Relaxed structures from a DFT study of Ta on Al's site in Ga3AlAs4 (P-43m)

They can include metastable forms and reference structures, such as a clean host or a free molecule. Learned potentials proposed many of the starting structures, and made any amorphous part.

A periodic cell (Al11As48Ga36Ta, atomic moments summing to 1.3 μB), relaxed in r2SCAN:
96
Lattice="5.6712 11.3425 5.6712 5.6712 5.6712 -11.3425 -5.6712 11.3425 -5.6712" pbc="T T T"
As 1.451 18.462 -15.561
Ga 0.002 14.156 -14.156
As 4.254 12.755 -12.758
As 1.417 15.594 -12.753
As 4.252 24.095 -12.76
As 4.265 18.432 -12.746
Ga 2.815 8.522 -11.336
Al 0.005 11.342 -11.337
Ga 2.837 14.175 -11.341
Al 0 17.012 -11.342
Ga 2.836 19.849 -11.337
As 4.254 9.926 -9.924
As 1.42 12.757 -9.923
As 7.086 12.755 -9.925
As -1.417 15.595 -9.929
As 4.255 15.591 -9.924
As 1.416 18.427 -9.925
As 7.077 18.431 -9.934
As 4.257 21.267 -9.924
As 7.087 24.096 -9.923
Ga 2.817 5.667 -8.484
Ga 5.669 8.524 -8.485
Ga -2.814 11.339 -8.524
Ga 2.835 11.338 -8.504
Ga -0.002 14.173 -8.511
Ga 5.671 14.173 -8.504
Ga 2.838 17.01 -8.507
Ga 5.671 19.847 -8.504
Ga 2.836 22.677 -8.502
As 4.253 7.086 -7.084
As 1.413 9.924 -7.087
As 7.088 9.937 -7.072
As -1.414 12.758 -7.088
As 4.251 12.757 -7.087
As 1.417 15.591 -7.095
As 7.084 15.592 -7.086
As 4.255 18.427 -7.088
As 9.889 18.463 -7.122
As 1.412 21.266 -7.086
As 7.079 21.278 -7.09
As 4.252 24.087 -7.075
Al 0.003 5.672 -5.666
Ga -2.816 8.485 -5.666
Ga 2.83 8.502 -5.672
Al -0.001 11.341 -5.67
Al 5.657 11.338 -5.664
Ga -2.815 14.195 -5.671
Ga 2.833 14.176 -5.672
Ga 8.482 14.151 -5.671
Al 0.005 17.01 -5.684
Al 5.672 17.011 -5.671
Ga 2.835 19.847 -5.675
Ga 2.835 25.516 -5.67
As -1.412 9.923 -4.253
As 4.246 9.919 -4.253
As 1.416 12.757 -4.253
As -1.402 15.608 -4.253
As 4.255 15.595 -4.257
As 1.425 18.413 -4.269
As 7.086 18.425 -4.251
As 4.267 21.259 -4.265
As 1.417 7.086 -4.249
As 7.072 12.742 -4.245
As 9.889 15.557 -4.22
Ga 0.004 2.852 -2.854
Ga -0.001 19.821 -2.858
Ga -2.837 5.67 -2.835
Ga 2.837 5.667 -2.835
Ga 0 8.503 -2.832
Ga 5.669 8.504 -2.837
Ga -2.816 11.336 -2.815
Ga 2.833 11.339 -2.832
Ga 0.004 14.178 -2.833
Ga 5.666 14.176 -2.834
Ga 2.839 17.007 -2.834
Ga 5.672 19.845 -2.835
As 1.45 21.227 -1.452
As 1.418 4.255 -1.416
As 4.254 7.085 -1.419
As 1.417 9.92 -1.414
As 4.253 12.756 -1.414
As 1.417 15.596 -1.413
As 7.075 15.588 -1.403
As 4.265 18.417 -1.419
Al -0.001 5.667 0
Ga 2.837 8.501 0.002
Al 0 11.333 0.002
Al 5.67 11.34 0.002
Ga 2.837 14.176 0.002
Al 0 17.012 0.001
As 4.255 9.921 1.414
As 7.089 12.755 1.417
As 4.251 15.607 1.408
Ga 2.834 5.668 2.835
Ga 2.817 11.333 2.818
Ta 5.67 11.341 5.671

A periodic cell (Al11As48Ga36Ta, charge -1, atomic moments summing to 1.8 μB), relaxed in r2SCAN:
96
Lattice="5.6712 11.3425 5.6712 5.6712 5.6712 -11.3425 -5.6712 11.3425 -5.6712" pbc="T T T"
As 1.443 18.447 -15.569
Ga 2.847 17.008 -14.165
Ga 2.839 22.676 -14.171
As 4.253 12.745 -12.759
As 1.416 15.583 -12.758
As 4.254 24.093 -12.756
Al 5.667 11.326 -11.344
Ga 2.834 14.167 -11.343
Al -0.001 17.001 -11.346
Al 5.667 17.002 -11.345
Ga 2.84 19.845 -11.333
Al 5.672 22.681 -11.34
As 4.252 9.915 -9.922
As 1.416 12.744 -9.928
As 7.087 12.739 -9.924
As -1.417 15.585 -9.925
As 4.255 15.583 -9.925
As 1.415 18.417 -9.926
As 7.071 18.422 -9.939
As 4.256 21.263 -9.922
As 7.087 24.096 -9.924
Ga 5.677 8.511 -8.49
Ga 2.835 11.331 -8.505
Ga -0.003 14.162 -8.51
Ga 5.673 14.164 -8.505
Ga 2.835 17.001 -8.508
Ga 8.486 17 -8.525
Ga -0.003 19.838 -8.507
Ga 5.669 19.844 -8.505
Ga 2.831 22.667 -8.495
Ga 8.5 22.679 -8.509
Ga 5.663 25.494 -8.488
As 4.253 7.077 -7.085
As 1.415 9.913 -7.085
As 7.091 9.927 -7.069
As -1.416 12.747 -7.086
As 4.256 12.744 -7.084
As 1.414 15.581 -7.091
As 7.087 15.58 -7.085
As 4.257 18.414 -7.089
As 9.882 18.458 -7.129
As 1.411 21.252 -7.081
As 7.075 21.272 -7.09
As 4.242 24.08 -7.068
Ga 2.831 8.492 -5.671
Al -0.004 11.33 -5.67
Al 5.666 11.332 -5.66
Ga -2.819 14.183 -5.662
Ga 2.833 14.166 -5.673
Ga 8.492 14.15 -5.658
Al 0.009 17.003 -5.676
Al 5.676 17.002 -5.672
Ta 11.33 17.007 -5.678
Ga 2.841 19.838 -5.675
Ga 8.487 19.855 -5.671
Al 5.668 22.677 -5.673
As 1.412 7.072 -4.253
As -1.417 9.912 -4.253
As 4.25 9.911 -4.254
As 1.414 12.746 -4.254
As 4.258 15.583 -4.258
As 1.429 18.406 -4.268
As 7.091 18.415 -4.252
As 4.268 21.254 -4.267
As 7.072 12.735 -4.237
As -1.399 15.6 -4.248
As 9.893 15.553 -4.218
Ga 2.836 5.66 -2.834
Ga -0.003 8.495 -2.836
Ga 2.831 11.33 -2.834
Ga 0.008 14.174 -2.828
Ga 5.662 14.167 -2.827
Ga 2.844 16.998 -2.838
Ga 8.493 16.993 -2.817
Ga 0.009 19.821 -2.848
Ga 5.676 19.837 -2.841
Ga 2.85 22.665 -2.845
As 1.419 4.243 -1.416
As 4.256 7.074 -1.413
As 1.413 9.911 -1.413
As 4.25 12.742 -1.41
As -1.406 12.755 -1.404
As 1.419 15.592 -1.412
As 7.072 15.58 -1.4
As 4.272 18.409 -1.426
As 1.448 21.225 -1.446
Ga 2.834 8.493 0.005
Al 5.668 11.329 0.007
Ga 2.834 14.171 0.002
Ga 8.497 14.165 0.009
Al 5.667 17.006 -0.002
Ga 2.85 19.823 -0.005
As 4.254 9.909 1.419
As 7.086 12.743 1.423
As 4.25 15.6 1.407
Ga 5.67 14.185 2.82

A periodic cell (Al11As48Ga36Ta, charge +1, atomic moments summing to 0.7 μB), relaxed in r2SCAN:
96
Lattice="5.6712 11.3425 5.6712 5.6712 5.6712 -11.3425 -5.6712 11.3425 -5.6712" pbc="T T T"
As 1.435 18.44 -15.548
Ga 0.024 14.148 -14.144
Ga 2.869 16.988 -14.138
As 4.254 12.755 -12.757
As 1.418 15.592 -12.741
As 4.264 18.434 -12.74
Ga 2.813 8.525 -11.309
Al 0.01 11.338 -11.335
Al 5.671 11.345 -11.34
Ga -2.829 14.178 -11.339
Ga 2.844 14.171 -11.333
Al 0.005 17.015 -11.329
Al 5.672 16.999 -11.338
Ga 2.835 19.847 -11.331
Al 5.67 22.672 -11.342
As 4.255 9.934 -9.921
As 1.422 12.755 -9.923
As 7.086 12.756 -9.923
As -1.414 15.594 -9.925
As 4.255 15.592 -9.92
As 1.419 18.431 -9.917
As 4.258 21.265 -9.921
As 7.085 24.086 -9.922
Ga 2.802 5.694 -8.467
Ga -0.001 8.508 -8.501
Ga 5.647 8.535 -8.47
Ga 2.832 11.344 -8.495
Ga 8.498 11.331 -8.513
Ga -2.802 11.365 -8.543
Ga 0.004 14.176 -8.51
Ga 5.666 14.169 -8.505
Ga 2.835 17.008 -8.504
Ga 5.669 19.84 -8.506
Ga 2.84 22.677 -8.504
As 4.254 7.087 -7.071
As 1.414 9.923 -7.083
As 7.091 9.932 -7.07
As -1.407 12.753 -7.086
As 4.255 12.757 -7.082
As 1.414 15.591 -7.09
As 7.079 15.593 -7.083
As 4.252 18.428 -7.09
As 1.415 21.265 -7.091
As 7.088 21.262 -7.092
As 4.255 24.089 -7.078
Al 0 5.681 -5.665
Ga 2.83 8.509 -5.662
Al 0.009 11.343 -5.665
Al 5.665 11.343 -5.663
Ga -2.817 14.19 -5.699
Ga 2.831 14.175 -5.673
Ga 8.488 14.153 -5.696
Al -0.006 17.003 -5.682
Al 5.658 17.008 -5.673
Ga 2.83 19.845 -5.68
Ga -2.819 8.485 -5.64
As -1.408 9.925 -4.253
As 4.251 9.925 -4.252
As -1.417 15.588 -4.253
As 4.25 15.593 -4.255
As 1.417 18.416 -4.267
As 7.074 18.423 -4.255
As 4.262 21.255 -4.265
As 1.415 7.088 -4.248
As 1.419 12.759 -4.25
As 7.09 12.757 -4.247
As 9.905 15.585 -4.207
Ga 0.027 2.863 -2.865
Ga -0.025 19.814 -2.869
Ga -2.828 5.663 -2.831
Ga 2.843 5.673 -2.838
Ga 0.003 8.502 -2.827
Ga 5.668 8.505 -2.837
Ga 2.835 11.339 -2.833
Ga 0.001 14.17 -2.833
Ga 5.667 14.179 -2.838
Ga 2.83 17.005 -2.836
As 1.437 21.252 -1.465
As 1.417 4.262 -1.415
As 4.254 7.085 -1.418
As 1.417 9.922 -1.416
As 4.253 12.76 -1.421
As 1.414 15.593 -1.416
As 7.076 15.589 -1.402
As -1.419 18.414 -1.418
As 4.246 18.429 -1.42
Ta 0 -0.001 -0.001
Ga 2.83 8.495 -0.007
Al 5.667 11.338 -0.013
Ga 2.837 14.174 -0.006
As 4.253 9.918 1.401
As 1.411 12.76 1.407
As 7.084 12.756 1.403
As 4.251 15.601 1.406
Ga 2.806 11.312 2.803
As 4.231 12.772 4.211

A periodic cell (Al5As24Ga18Ta, charge +2), relaxed in HSE06:
48
Lattice="-5.6712 -5.6712 5.6712 -5.6712 5.6712 5.6712 -5.6712 0 -11.3425" pbc="T T T"
As -7.083 1.424 -7.078
Ga -8.458 -2.791 -5.715
Al -5.67 0.001 -5.659
Ga -8.475 2.809 -5.61
As -9.918 1.397 -4.251
As -9.899 -4.219 -4.224
As -7.079 -1.418 -4.247
As -12.774 4.235 -4.238
Ga -2.886 -0.047 -2.878
Ga -11.382 -2.786 -2.794
Ga -8.494 -0.01 -2.829
Ga -11.271 2.809 -2.802
Ga -5.677 2.825 -2.829
As -7.084 -4.244 -1.419
As -9.909 -1.416 -1.411
As -4.279 -1.412 -1.418
As -12.745 1.421 -1.418
As -7.092 1.416 -1.421
As -9.92 4.264 -1.399
Ga -8.508 -2.851 -0.002
Al -11.323 0.002 0
Al -5.694 0.002 -0.002
Ga -8.507 2.819 -0.002
As -9.931 -4.243 1.416
As -12.737 -1.411 1.415
As -7.105 -1.418 1.409
As -9.921 1.415 1.417
As -4.273 1.422 1.415
As -7.096 4.264 1.396
Ga -5.633 -2.788 2.79
Ga -8.521 -0.011 2.826
Ga -11.339 2.823 2.824
Ga -5.745 2.81 2.798
Ga -14.131 -0.047 2.875
Ga -2.872 0.058 2.87
As -7.116 -4.222 4.225
As -9.937 -1.416 4.245
As -7.095 1.397 4.247
As -4.249 4.241 4.241
As -4.252 -1.409 4.253
Ga -8.54 2.808 5.607
Ta -5.675 -5.651 5.676
Ga -8.558 -2.791 5.711
Al -11.346 0.001 5.658
Al -5.671 0.011 5.67
As -7.092 -1.405 7.087
As -9.932 1.422 7.078
Ga -8.472 0.059 8.469

A periodic cell (Al5As24Ga18Ta, charge +1, net moment 1 μB), relaxed in HSE06:
48
Lattice="-5.6712 -5.6712 5.6712 -5.6712 5.6712 5.6712 -5.6712 0 -11.3425" pbc="T T T"
As -7.063 1.41 -7.093
Ga -8.467 -2.794 -5.701
Al -5.651 0.004 -5.67
Ga -8.48 2.802 -5.654
As -7.07 -1.403 -4.26
As -9.915 1.399 -4.257
As -9.9 -4.195 -4.24
Ga -2.854 -0.029 -2.858
Ga -11.359 -2.793 -2.812
Ga -8.496 -0.006 -2.836
Ga -11.305 2.804 -2.818
Ga -5.67 2.834 -2.834
As -7.093 -4.245 -1.433
As -9.917 -1.405 -1.407
As -4.261 -1.423 -1.421
As -12.751 1.411 -1.409
As -7.086 1.419 -1.427
As -9.92 4.256 -1.418
Ga -8.504 -2.838 -0.007
Al -11.333 0.003 0.006
Al -5.676 0.003 -0.019
Ga -8.503 2.831 -0.008
As -9.916 -4.245 1.417
As -12.747 -1.424 1.407
As -7.091 -1.405 1.395
As -9.92 1.42 1.412
As -4.258 1.413 1.396
As -7.088 4.256 1.404
Ga -5.651 -2.795 2.798
Ga -14.155 -0.03 2.841
Ga -8.512 -0.006 2.822
Ga -2.842 0.032 2.839
Ga -11.338 2.833 2.819
Ga -5.704 2.805 2.805
As -7.109 -4.196 4.228
As -9.939 -1.401 4.246
As -4.244 -1.401 4.242
As -7.093 1.399 4.244
As -4.249 4.205 4.242
Ga -8.531 2.799 5.64
Ta -5.673 -5.654 5.671
Ga -8.542 -2.794 5.685
Al -11.359 0.005 5.657
Al -5.669 0.006 5.665
As -7.095 -1.399 7.088
As -9.946 1.407 7.083
As -7.097 4.199 7.094
Ga -8.496 0.032 8.491

A periodic cell (Al5As24Ga18Ta, net moment 2 μB), relaxed in HSE06:
48
Lattice="-5.6712 -5.6712 5.6712 -5.6712 5.6712 5.6712 -5.6712 0 -11.3425" pbc="T T T"
As -7.074 1.41 -7.097
Ga -8.485 -2.809 -5.675
Al -5.66 0.003 -5.684
Ga -8.491 2.815 -5.674
As -7.07 -1.399 -4.257
As -9.925 1.416 -4.254
As -9.888 -4.208 -4.219
Ga -2.853 0.003 -2.855
Ga -11.341 -2.807 -2.82
Ga -5.671 -2.833 -2.836
Ga -8.508 0 -2.84
Ga -11.34 2.816 -2.817
As -7.084 -4.248 -1.407
As -9.927 -1.395 -1.4
As -4.253 -1.419 -1.423
As -12.759 1.406 -1.401
As -7.089 1.42 -1.426
As -9.919 4.252 -1.419
Ga -8.508 -2.829 -0.003
Al -11.345 0.004 0.021
Al -5.671 0.004 -0.022
Ta -0.005 0.005 0.004
Ga -8.507 2.833 -0.002
As -9.932 -4.248 1.403
As -12.762 -1.42 1.42
As -7.089 -1.396 1.397
As -9.924 1.42 1.424
As -4.256 1.407 1.399
As -7.095 4.252 1.417
Ga -11.344 -2.833 2.833
Ga -5.674 -2.807 2.816
Ga -8.507 0 2.837
Ga -5.675 2.817 2.816
Ga -14.162 0.002 2.85
Ga -2.856 0.002 2.851
As -7.126 -4.209 4.215
As -4.221 4.219 4.22
As -9.945 -1.398 4.255
As -4.264 -1.411 4.263
As -7.089 1.416 4.252
Ga -8.529 -2.81 5.67
Al -11.356 0.003 5.682
Al -5.673 0.007 5.671
Ga -8.526 2.813 5.671
As -7.081 -1.41 7.077
As -9.941 1.409 7.097
As -7.129 4.213 7.126
Ga -8.489 0.003 8.49

A periodic cell (Al5As24Ga18Ta, charge -2, net moment 4 μB), relaxed in HSE06:
48
Lattice="-5.6712 -5.6712 5.6712 -5.6712 5.6712 5.6712 -5.6712 0 -11.3425" pbc="T T T"
As -9.944 -1.407 -7.066
As -7.057 1.402 -7.12
Ga -8.503 -2.813 -5.655
Al -5.654 0.017 -5.688
Ga -8.485 2.816 -5.713
Ta -11.378 5.583 -5.63
As -9.899 -4.258 -4.264
As -7.07 -1.369 -4.259
As -9.926 1.423 -4.265
Ga -11.308 -2.827 -2.86
Ga -14.148 -0.008 -2.856
Ga -5.68 -2.812 -2.836
Ga -8.51 0.026 -2.84
Ga -2.84 0.014 -2.839
Ga -11.357 2.809 -2.811
As -15.544 -1.414 -1.461
As -7.088 -4.231 -1.403
As -9.931 -1.383 -1.405
As -4.252 -1.425 -1.414
As -12.768 1.398 -1.387
As -7.079 1.436 -1.425
As -9.92 4.253 -1.422
Ga -8.505 -2.8 -0.005
Al -11.352 0.001 0.022
Al -5.668 0.007 -0.02
Ga -8.508 2.837 -0.001
As -9.922 -4.232 1.398
As -12.762 -1.432 1.417
As -7.084 -1.381 1.399
As -9.941 1.436 1.422
As -4.249 1.411 1.384
As -7.096 4.249 1.419
As -1.518 -1.478 1.503
Ga -11.333 -2.82 2.831
Ga -5.69 -2.822 2.843
Ga -14.168 0.012 2.833
Ga -8.506 0.026 2.831
Ga -5.644 2.828 2.824
Ga -2.869 0.008 2.853
As -7.089 -4.258 4.242
As -9.941 -1.376 4.253
As -7.084 1.42 4.256
Ga -8.5 -2.819 5.637
Al -11.362 0.01 5.684
Al -5.675 -0.009 5.673
Ga -8.543 2.793 5.69
As -7.071 -1.417 7.065
As -9.957 1.389 7.115

A periodic cell (Al5As24Ga18Ta, charge -4), relaxed in HSE06 with forces of up to 0.18 eV/Å left:
48
Lattice="-5.6712 -5.6712 5.6712 -5.6712 5.6712 5.6712 -5.6712 0 -11.3425" pbc="T T T"
As -7.132 1.398 -7.106
Ga -8.505 -2.835 -5.777
Al -5.665 0.038 -5.701
Ga -8.558 2.877 -5.743
Ta -11.08 -5.381 -5.392
As -7.09 -1.381 -4.313
As -9.941 1.431 -4.275
As -9.613 -4.036 -3.963
Ga -8.528 0.009 -2.869
Ga -11.418 2.865 -2.895
Ga -11.42 -2.823 -2.841
Ga -5.705 -2.799 -2.83
Ga -2.8 0.013 -2.828
As -9.973 -1.377 -1.416
As -4.241 -1.438 -1.424
As -12.743 1.385 -1.441
As -7.085 1.405 -1.431
As -9.949 4.221 -1.402
As -15.691 -1.266 -1.319
Ga -8.526 -2.803 -0.025
Al -11.359 0.02 0.028
Al -5.651 -0.008 -0.035
Ga -8.493 2.836 -0.001
As -1.332 -1.279 1.316
As -9.914 -4.245 1.385
As -12.741 -1.447 1.417
As -7.101 -1.374 1.386
As -9.947 1.447 1.432
As -4.243 1.383 1.376
As -7.074 4.223 1.432
Ga -5.757 -2.885 2.845
Ga -11.323 -2.84 2.828
Ga -2.848 -0.072 2.783
Ga -8.507 0.031 2.844
Ga -14.102 -0.097 2.923
Ga -5.57 2.838 2.874
As -4.309 -1.43 4.234
As -7.005 -4.362 4.337
As -9.946 -1.38 4.259
As -12.723 1.416 4.314
As -7.086 1.442 4.266
Ga -8.498 -2.896 5.589
Al -11.341 0.005 5.732
Al -5.69 -0.011 5.665
Ga -8.487 2.841 5.765
As -7.121 -1.435 7.041
As -9.939 1.392 7.137
Ga -8.528 -0.068 8.526

A periodic cell (Al5As24Ga18Ta, charge -4, net moment 2 μB), relaxed in HSE06:
48
Lattice="-5.6712 -5.6712 5.6712 -5.6712 5.6712 5.6712 -5.6712 0 -11.3425" pbc="T T T"
As -7.078 1.399 -7.12
Ga -8.493 -2.808 -5.652
Al -11.343 -0.016 -5.669
Al -5.65 0.044 -5.684
Ga -8.51 2.84 -5.723
As -7.065 -1.332 -4.255
As -9.939 1.444 -4.266
As -9.816 -4.184 -4.147
Ga -2.849 0.022 -2.868
Ga -11.319 -2.807 -2.816
Ga -5.682 -2.781 -2.831
Ga -14.145 -0.051 -2.843
Ga -8.506 0.061 -2.838
Ga -11.394 2.837 -2.828
As -7.055 -4.213 -1.368
As -4.237 -1.419 -1.415
As -9.923 -1.332 -1.39
As -12.78 1.393 -1.385
As -7.065 1.447 -1.415
As -9.938 4.261 -1.417
Ga -8.496 -2.756 -0.003
Al -11.349 0.026 0.042
Al -5.658 0.001 -0.025
Ga -8.507 2.857 -0.003
Ta -16.928 0.009 0.116
As -9.929 -4.195 1.376
As -12.766 -1.413 1.416
As -7.064 -1.371 1.418
As -1.472 -1.416 1.441
As -4.234 1.386 1.384
As -9.936 1.452 1.435
As -7.086 4.252 1.419
Ga -11.329 -2.789 2.834
Ga -8.494 0.041 2.841
Ga -2.868 -0.036 2.848
Ga -5.629 2.827 2.818
Ga -5.709 -2.885 2.866
Ga -14.129 0 2.89
As -7.067 -4.359 4.259
As -9.924 -1.364 4.265
As -4.293 -1.445 4.283
As -7.072 1.447 4.273
Ga -8.468 -2.877 5.612
Al -11.345 0.014 5.701
Ga -8.533 2.814 5.721
As -7.057 -1.451 7.048
As -9.933 1.37 7.133
As -9.912 -1.4 9.885

A periodic cell (Al5As24Ga18Ta, charge -3, net moment 1 μB), relaxed in HSE06 with forces of up to 0.19 eV/Å left:
48
Lattice="-5.6712 -5.6712 5.6712 -5.6712 5.6712 5.6712 -5.6712 0 -11.3425" pbc="T T T"
As -7.099 1.407 -7.12
Ga -8.49 -2.788 -5.736
Al -5.655 0.038 -5.698
Ga -8.534 2.851 -5.729
Ta -11.099 -5.458 -5.416
As -7.075 -1.36 -4.287
As -9.938 1.426 -4.269
As -9.659 -4.033 -3.994
Ga -8.52 0.02 -2.854
Ga -11.404 2.841 -2.864
Ga -11.392 -2.775 -2.819
Ga -5.7 -2.799 -2.825
Ga -2.817 0.021 -2.844
As -9.951 -1.356 -1.395
As -4.247 -1.422 -1.422
As -12.768 1.392 -1.407
As -7.078 1.416 -1.424
As -9.945 4.229 -1.408
Ga -8.516 -2.806 -0.024
Al -11.351 0.033 0.041
Al -5.661 -0.003 -0.018
Ga -8.493 2.842 -0.006
As -1.384 -1.365 1.346
As -9.918 -4.237 1.38
As -12.745 -1.439 1.41
As -7.095 -1.388 1.396
As -4.242 1.397 1.389
As -9.934 1.459 1.438
As -7.075 4.239 1.42
Ga -11.327 -2.837 2.824
Ga -8.518 0.012 2.833
Ga -2.84 -0.047 2.791
Ga -5.635 2.819 2.842
Ga -5.742 -2.876 2.853
Ga -14.12 -0.082 2.896
As -4.289 -1.413 4.234
As -7.021 -4.371 4.32
As -9.938 -1.395 4.259
As -12.73 1.414 4.298
As -7.095 1.418 4.257
As -4.327 4.306 4.294
Ga -8.485 -2.882 5.605
Al -11.331 0.008 5.71
Al -5.681 -0.007 5.668
Ga -8.515 2.828 5.712
As -7.113 -1.415 7.061
As -9.934 1.399 7.129
Ga -8.534 -0.046 8.529

A periodic cell (Al5As24Ga18Ta, charge -1, net moment 1 μB), relaxed in HSE06:
48
Lattice="-5.6712 -5.6712 5.6712 -5.6712 5.6712 5.6712 -5.6712 0 -11.3425" pbc="T T T"
As -7.058 1.407 -7.114
Ga -8.494 -2.805 -5.67
Al -5.654 0.006 -5.697
Ga -8.494 2.806 -5.702
As -7.061 -1.39 -4.264
As -9.923 1.407 -4.261
As -9.893 -4.232 -4.239
Ga -2.841 0 -2.851
Ga -11.322 -2.805 -2.84
Ga -5.669 -2.829 -2.84
Ga -8.506 0.003 -2.844
Ga -11.355 2.81 -2.83
As -7.084 -4.246 -1.413
As -9.926 -1.388 -1.397
As -4.245 -1.43 -1.424
As -12.76 1.404 -1.395
As -7.084 1.423 -1.428
As -9.918 4.244 -1.428
Ga -8.507 -2.828 -0.007
Al -11.351 0.002 0.021
Al -5.66 0.002 -0.03
Ga -8.504 2.837 -0.006
As -9.928 -4.249 1.401
As -12.764 -1.433 1.413
As -7.085 -1.391 1.385
As -9.925 1.425 1.417
As -4.245 1.406 1.381
As -7.089 4.244 1.416
Ga -11.341 -2.83 2.828
Ga -5.683 -2.804 2.825
Ga -14.166 -0.001 2.837
Ga -8.504 0.003 2.831
Ga -2.842 0.002 2.833
Ga -5.652 2.81 2.818
As -7.111 -4.232 4.223
As -9.95 -1.386 4.25
As -7.087 1.406 4.249
As -4.255 -1.395 4.254
Ga -8.515 -2.804 5.647
Al -11.359 0.007 5.684
Al -5.671 0 5.667
Ga -8.518 2.804 5.688
Ta -5.668 5.666 5.667
As -7.085 -1.399 7.077
As -9.951 1.404 7.101
As -7.115 4.227 7.11
Ga -8.494 0.002 8.495
As -9.897 -1.439 9.893

A periodic cell (Al5As24Ga18Ta, charge -1, net moment 3 μB), relaxed in HSE06:
48
Lattice="-5.6712 -5.6712 5.6712 -5.6712 5.6712 5.6712 -5.6712 0 -11.3425" pbc="T T T"
As -7.058 1.398 -7.115
Ga -8.499 -2.823 -5.658
Al -5.646 0.01 -5.683
Ga -8.475 2.812 -5.703
As -9.904 -4.245 -4.264
As -7.073 -1.378 -4.263
As -9.926 1.432 -4.268
Ga -11.315 -2.833 -2.857
Ga -14.138 -0.003 -2.871
Ga -5.672 -2.81 -2.842
Ga -8.508 0.019 -2.845
Ga -2.84 0.021 -2.843
Ga -11.355 2.813 -2.813
As -15.512 -1.451 -1.494
As -7.087 -4.231 -1.414
As -9.931 -1.386 -1.416
As -4.249 -1.416 -1.42
As -12.768 1.402 -1.396
As -7.08 1.433 -1.434
As -9.915 4.257 -1.431
Ga -8.502 -2.795 -0.009
Al -11.343 0.006 0.014
Al -5.669 0.01 -0.026
Ga -8.505 2.843 -0.007
As -9.916 -4.229 1.398
As -12.761 -1.419 1.409
As -7.078 -1.384 1.4
As -9.93 1.431 1.418
As -4.246 1.408 1.385
As -7.096 4.256 1.418
As -1.518 -1.482 1.5
Ga -11.336 -2.812 2.826
Ga -5.688 -2.831 2.837
Ga -14.168 0.019 2.829
Ga -8.501 0.019 2.829
Ga -5.652 2.824 2.808
Ga -2.872 0.003 2.856
As -7.089 -4.248 4.242
As -9.931 -1.384 4.25
As -4.272 -1.424 4.273
As -7.082 1.432 4.252
Ga -8.502 -2.829 5.639
Al -11.362 0.005 5.67
Al -5.668 -0.003 5.664
Ga -8.543 2.802 5.683
Ta -5.685 5.563 5.686
As -7.061 -1.426 7.052
As -9.953 1.392 7.105

A periodic cell (Al5As24Ga18Ta, charge +2), relaxed in DD-RSH-CAM with forces of up to 0.16 eV/Å left:
48
Lattice="-5.6712 -5.6712 5.6712 -5.6712 5.6712 5.6712 -5.6712 0 -11.3425" pbc="T T T"
As -7.079 1.419 -7.076
Ga -8.456 -2.791 -5.714
Al -5.67 0.001 -5.658
Ga -8.474 2.808 -5.613
As -9.921 1.396 -4.254
As -9.897 -4.217 -4.222
As -7.075 -1.415 -4.248
As -12.774 4.233 -4.237
Ga -2.887 -0.047 -2.878
Ga -11.382 -2.784 -2.792
Ga -8.494 -0.01 -2.83
Ga -11.272 2.808 -2.8
Ga -5.679 2.825 -2.83
As -7.08 -4.245 -1.417
As -9.91 -1.413 -1.408
As -4.281 -1.409 -1.413
As -12.744 1.416 -1.414
As -7.091 1.414 -1.418
As -9.923 4.267 -1.396
Ga -8.508 -2.851 -0.002
Al -11.322 0.003 0
Al -5.694 0.002 -0.002
Ga -8.507 2.821 -0.002
As -9.935 -4.245 1.413
As -12.735 -1.408 1.41
As -7.104 -1.414 1.406
As -9.922 1.413 1.414
As -4.274 1.417 1.411
As -7.093 4.268 1.394
Ga -5.634 -2.786 2.789
Ga -8.52 -0.01 2.827
Ga -11.336 2.823 2.825
Ga -5.743 2.809 2.796
Ga -14.13 -0.046 2.876
Ga -2.872 0.056 2.871
As -7.117 -4.22 4.222
As -9.941 -1.413 4.246
As -4.249 4.241 4.24
As -4.256 -1.408 4.257
As -7.092 1.395 4.251
Ga -8.541 2.806 5.609
Ta -5.675 -5.648 5.676
Ga -8.559 -2.79 5.71
Al -11.346 0.002 5.657
Al -5.671 0.011 5.67
As -7.088 -1.404 7.082
As -9.936 1.417 7.078
Ga -8.471 0.056 8.468

A periodic cell (Al5As24Ga18Ta, charge +1, net moment 1 μB), relaxed in DD-RSH-CAM:
48
Lattice="-5.6712 -5.6712 5.6712 -5.6712 5.6712 5.6712 -5.6712 0 -11.3425" pbc="T T T"
As -7.063 1.407 -7.094
Ga -8.463 -2.787 -5.699
Al -5.654 0.006 -5.673
Ga -8.476 2.795 -5.647
As -7.062 -1.395 -4.261
As -9.918 1.393 -4.254
As -9.892 -4.194 -4.235
Ga -2.862 -0.033 -2.866
Ga -11.354 -2.792 -2.806
Ga -8.488 -0.003 -2.833
Ga -11.304 2.798 -2.811
As -7.082 -4.245 -1.424
As -9.916 -1.395 -1.404
As -4.266 -1.418 -1.416
As -12.757 1.408 -1.408
As -7.077 1.42 -1.421
As -9.923 4.26 -1.412
Ga -8.505 -2.837 -0.01
Al -11.336 0.005 0.003
Al -5.675 0.005 -0.015
Ga -8.502 2.832 -0.01
As -9.924 -4.244 1.41
As -12.744 -1.416 1.403
As -7.092 -1.398 1.389
As -9.928 1.42 1.404
As -4.256 1.409 1.396
As -7.085 4.257 1.401
Ga -11.343 -2.833 2.835
Ga -5.657 -2.791 2.794
Ga -8.52 -0.003 2.815
Ga -2.846 0.024 2.843
Ga -11.336 2.835 2.819
Ga -5.704 2.8 2.802
Ga -14.148 -0.03 2.851
As -7.116 -4.198 4.223
As -9.945 -1.393 4.247
As -4.253 -1.403 4.247
As -7.09 1.392 4.242
As -4.243 4.198 4.241
Ga -8.533 2.792 5.634
Ta -5.673 -5.658 5.672
Ga -8.547 -2.79 5.683
Al -11.356 0.005 5.663
Al -5.669 0.008 5.666
As -7.086 -1.403 7.082
As -9.948 1.408 7.084
As -7.1 4.189 7.097
Ga -8.493 0.026 8.483
